Q: What does r2SCAN+SOC give for CsRbPdHgI$_6$ (I-4m2) (remark: doubtful: it includes the strain energy of another functional's geometry)?
A: The Cs$_2$PdHgI$_6$–Rb$_2$PdHgI$_6$ mixing energy (I4/mmm endmembers as reference) is 0.045 meV atom⁻¹.